A Cl atom (bonded to Al; accepting an H bond from O; one of 3 alike) of intact adsorbed AlCl3 on amorphous SiO2 with 4.1 OH per nm² (coverage 0.69 per nm²) was studied in r2SCAN on r2SCAN+rVV10 geometries (remark: one small patch, and a learned potential made the glass; the surface is metastable, as it has a lower form), where its Bader charge of Cl (ground state) equals -0.80 e, its Bader charge of Cl (with the core hole, counting its charge) equals 0.04 e, its adsorbate's gain of Bader electrons with the core hole (which overstates the charge transfer) equals 0.08 and its range of the initial-state Cl 2p3/2 shifts over the like atoms (highest less lowest) equals 0.46 eV.
Within r2SCAN on r2SCAN+rVV10 geometries, a Cl atom (bonded to Si; one of 5 alike) of intact adsorbed Si2Cl6 on bare NiSi (010) substrate (Pnma axes, b < a, c) (at a coverage of 0.89/nm²) (remark: the thin slab distorts; the surface is metastable, as it has a lower form; at best metastable, as a reacted form is lower; a charge-transfer final state, so the main line may lie higher) is found to have a Bader charge of Cl (with the core hole, counting its charge) of -0.10 e and an adsorbate's gain of Bader electrons with the core hole (which overstates the charge transfer) of 0.70.
Within r2SCAN on r2SCAN+rVV10 geometries, a Cl atom (bonded to Ta) of intact adsorbed TaCl5 on bare Ru(0001) (coverage 0.99 per nm²) is found to have a Bader charge of Cl (ground state) of -0.57 e.
A Cl atom (bonded to Si and Co of the surface) of reacted Si2Cl6 (split into Cl5Si2 (on Co) and Cl (on Co and Si)) on clean CoSi2(111) with the surface stacking sequence Si/Co/Si (at a coverage of 0.91/nm²) was studied in r2SCAN on r2SCAN+rVV10 geometries (remark: other products may be lower), where its Bader charge of Cl (ground state) equals -0.65 e, its Bader charge of Cl (with the core hole, counting its charge) equals -0.09 e and its adsorbate's gain of Bader electrons with the core hole (which overstates the charge transfer) equals 0.50.
A Cl atom (bonded to 3 F, and to N of the surface) of intact adsorbed ClF3 on a-Si3N4 with 4.3 NH2/nm² and 4.3 NH/nm² (at a coverage of 0.86/nm²) was studied in r2SCAN on r2SCAN+rVV10 geometries (remark: one small patch, and a learned potential made the glass; the surface is metastable, as it has a lower form; at best metastable, as a reacted form is lower), where its Bader charge of Cl (ground state) equals 1.06 e.
Within r2SCAN on r2SCAN+rVV10 geometries, a Cl atom (bonded to Ga of the surface) of reacted MoO2Cl2 (split into ClMoO2 (on O) and Cl (on Ga)) on OH-terminated amorphous InGaZnO4 (6.9 OH nm⁻²) (at a coverage of 0.86/nm²) (remark: one small patch, and a learned potential made the glass; the surface is metastable, as it has a lower form; other products may be lower) is found to have a Bader charge of Cl (ground state) of -0.64 e, a Bader charge of Cl (with the core hole, counting its charge) of 0.09 e and an adsorbate's gain of Bader electrons with the core hole (which overstates the charge transfer) of 0.22.
Within DFT (r2SCAN), Cl on O's site next to Cl on O's site in α-Al2O3 (R-3c) (charge 0, atom: Cl with 3 Al at 2.12 to 2.30 Å, 1 Cl at 2.66 Å and 4 O at 2.67 to 2.72 Å, part of the defect) (remark: leaves out electrons in basins with no nucleus) is found to have a Bader charge of Cl (ground state) of -0.87 e.
Within r2SCAN on r2SCAN+rVV10 geometries, a Cl atom (in Cl2MoO; bonded to Mo; one of 2 alike) of reacted MoO2Cl2 (split into Cl2MoO (on N) and O (on Si)) on Si(100)-(2×1):H,NH2 with one of each on every dimer and all NH2 along the same edge of the row (at a coverage of 0.85/nm²) (remark: other products may be lower) is found to have a Bader charge of Cl (ground state) of -0.63 e, a Bader charge of Cl (with the core hole, counting its charge) of 0.05 e, an adsorbate's gain of Bader electrons with the core hole (which overstates the charge transfer) of 0.29 and a range of the initial-state Cl 2p3/2 shifts over the like atoms (highest less lowest) of 0.30 eV.
Within r2SCAN on r2SCAN+rVV10 geometries, a Cl atom (in ClMoO2; bonded to Mo) of reacted MoO2Cl2 (split into ClMoO2 (on Cu) and Cl (on Cu)) on adsorbate-free Cu (100) facet (at a coverage of 0.99/nm²) (remark: other products may be lower) is found to have a Bader charge of Cl (ground state) of -0.52 e, a Bader charge of Cl (with the core hole, counting its charge) of 0.02 e and an adsorbate's gain of Bader electrons with the core hole (which overstates the charge transfer) of 0.80.
Cl on Se's site next to N on Se's site in 2H-WSe2 (P63/mmc) (2H polytype, at the measured lattice, charge 0, atom: Cl with 3 W at 2.54 to 2.55 Å, 1 N at 2.76 Å and 6 Se at 3.27 to 3.28 Å, part of the defect) was studied in DFT (r2SCAN), where its Bader charge of Cl (ground state) equals -0.55 e.
A Cl atom (bonded to Sn) of intact adsorbed SnCl4 on clean RuAl(110) (at a coverage of 1.00/nm²) was studied in r2SCAN on r2SCAN+rVV10 geometries (remark: partly dissociated, with a bond stretched by over 18%; at best metastable, as a reacted form is lower; a charge-transfer final state, so the main line may lie higher), where its Bader charge of Cl (with the core hole, counting its charge) equals 0.05 e and its adsorbate's gain of Bader electrons with the core hole (which overstates the charge transfer) equals 0.73.
A Cl atom (bonded to Mo; one of 2 alike) of intact adsorbed MoOCl4 on OH-terminated amorphous HfO2 (6.7 OH nm⁻²) (at a coverage of 0.84/nm²) was studied in r2SCAN on r2SCAN+rVV10 geometries (remark: one small patch, and a learned potential made the glass; at best metastable, as a reacted form is lower; a bond of the surface opens; less sure, as electrons probably drifted into a level that the hole pulls down), where its Bader charge of Cl (with the core hole, counting its charge) equals 0.10 e and its adsorbate's gain of Bader electrons with the core hole (which overstates the charge transfer) equals 0.29.
Within r2SCAN on r2SCAN+rVV10 geometries, a Cl atom (bonded to Zr, and to Al of the surface; one of 2 alike) of intact adsorbed ZrCl4 on adsorbate-free Al (111) facet (at a coverage of 0.91/nm²) is found to have a Bader charge of Cl (ground state) of -0.80 e, a Bader charge of Cl (with the core hole, counting its charge) of -0.12 e and an adsorbate's gain of Bader electrons with the core hole (which overstates the charge transfer) of 0.55.
A Cl atom (in Cl3Hf; bonded to Hf, and to Mo of the surface) of the adsorbed product of the step HfCl4 → HfCl3* + Cl* on O(2×1)/Mo(110) with threefold-hollow adsorption at θ_O = 0.5 (at a coverage of 0.89/nm²) was studied in r2SCAN on r2SCAN+rVV10 geometries (remark: the product may have lower forms), where its Bader charge of Cl (ground state) equals -0.62 e, its Bader charge of Cl (with the core hole, counting its charge) equals -0.03 e and its adsorbate's gain of Bader electrons with the core hole (which overstates the charge transfer) equals 0.53.
A Cl atom (bonded to 3 Ir of the surface; one of 2 alike) of reacted Cl2 (split into 2 × Cl (on Ir)) on adsorbate-free Ir (111) facet (at a coverage of 0.98/nm²) was studied in r2SCAN on r2SCAN+rVV10 geometries (remark: other products may be lower), where its Bader charge of Cl (ground state) equals -0.36 e, its Bader charge of Cl (with the core hole, counting its charge) equals 0.01 e and its adsorbate's gain of Bader electrons with the core hole (which overstates the charge transfer) equals 0.65.
A Cl atom (bonded to Al and 2 Ni of the surface) of reacted SiHCl3 (split into Cl2HSi (on Ni) and Cl (on Al and Ni)) on clean NiAl(110) (at a coverage of 1.08/nm²) was studied in r2SCAN on r2SCAN+rVV10 geometries (remark: other products may be lower), where its Bader charge of Cl (ground state) equals -0.71 e, its Bader charge of Cl (with the core hole, counting its charge) equals -0.13 e and its adsorbate's gain of Bader electrons with the core hole (which overstates the charge transfer) equals 0.49.